Computed values

Si0.5Ge0.5(100)-(2×1):H with one H per dimer atom, C atom (in C5H13AlO; bonded to H, O and 2 C) of reacted AlMe2(OiPr) (inserted into a surface Ge-Si bond), surface concentration Γ = 0.82 nm⁻² by r2SCAN on r2SCAN+rVV10 geometries (remark: one random arrangement of the alloy; other products may be lower) → C Bader charge (ground state) 0.40 e